First-principles data

Experimentally, SiO2 (amorphous) has a mean surface energy of 0.27 J/m² (surface enthalpy). When the rutile-type SiO2 (110) surface (14.8 Å thick layer) is calculated with rigid-ion Morse (force field), the surface energy is 1.89 J/m2.
We ran PET-OMat-S+D3(BJ) (machine-learned potential) on a 2D sheet of ordered GaTe0.5Se0.5 in P3m1 (1-layer) and found that its energy of formation is -0.34 eV/atom.